First-principles data

* monoclinic HgSb2S4 [C2/m]: vdW-DF-C09 atomic volume 23.9 A^3/atom
* orthorhombic VWRhAg intermetallic [Pmmm]: mBEEF atomic volume 14.4 A^3/atom
* Al3PAsSb [Cm]: PET-OMAD-S (machine-learned potential) atomic volume 23.8 A^3/atom
* cubic PtGa intermetallic [Pm-3m]: DFT-PBEsol atomic volume 14.7 A^3/atom